compound & symmetry & functional & remark & formation energy [eV per atom] \\
\hline
LaLuNb2O8 & I-4, #82 & r²SCAN & - & -3.40 \\
TaWMo4 & P-3m1, #164 & HSE06 & doubtful: it includes the strain energy of another functional's geometry & -0.08 \\